With SG4, we obtain for a neutral missing rhodium atom (site 1 of 4) in Cu1 Rh9 Ti2 in No. 123 (48-atom cell, from the pure elements) (remark: doubtful: it includes the strain energy of another functional's geometry) a defect formation enthalpy ΔH_f of 2.3 eV.
Calculations on the (010) surface of Ca3Ga4Al2 in C2/m (8.8 Å film) with r2SCAN meta-GGA yield a theoretical band gap of 0.0 eV.
With r2SCAN+rVV10, we obtain for neutral nitrogen in an interstitial position in Nb8 Pd1 in No. 139 (27-atom cell, Pd-rich) a defect formation enthalpy ΔH_f of -2.3 eV.
Calculations on the (110) facet of Ag3 Cu1 in No. 123 (4.0 Å film) with r2SCAN meta-GGA (remark: doubtful) yield an average DOS within approximately ±0.2 eV of the Fermi level of 0.268 states/eV per atom.
Calculations on a neutral missing oxygen atom (next to 1 U) in a sheet of B2 O6 U1 (27-atom cell) with LDA+U (remark: doubtful) yield a theoretical widest DOS gap near the Fermi level E_F of 2.217 eV.
Calculations on the (001) facet of As1 Au1 Te1 in No. 12 (13.1 Å film) with HSE06 hybrid DFT (remark: doubtful: it includes the strain energy of another functional's geometry) yield a surface formation energy of 0.0 J/m².
Calculations on the (010) facet of Ag2 Sr1 Te2 in No. 15 (8.8 Å film) with r2SCAN meta-GGA yield an ionization energy of 3.9 eV.
With HISS, we obtain for ordered Ta0.5Nb0.5 in No. 166 an average DOS within approximately ±0.4 eV of the Fermi level of 0.646 states/eV per atom, a Voigt–Reuss–Hill shear modulus of 70.16 GPa, an aggregate Young's modulus Y (VRH) of 189.2 GPa, a highest zone-center phonon frequency of the computed cell of 335.2 cm-1, a ΔH_mix from the Fd-3m end members Nb and Ta of -48.76 meV/atom and a polycrystalline Poisson's ratio ν (Hill average) of 0.349.
With WC, we obtain for Mo1 V1 in No. 221 an average DOS within approximately ±0.2 eV of the Fermi level of 0.691 states/eV per atom and an average electron speed at the Fermi level of 6.611 10⁵ m/s.
With rev-vdW-DF2, we obtain for Al1 In1 Se3 in No. 36 a K_0 of 33 GPa.
Calculations on the (100) surface of Fe8Zn in I4/mmm (8.4 Å film) with GGA-PBEsol yield a surface formation energy of 2.9 J/m².
With PET-OMat-S (machine-learned potential), we obtain for HfTiTe3 in P21/m a K_0 of 46 GPa.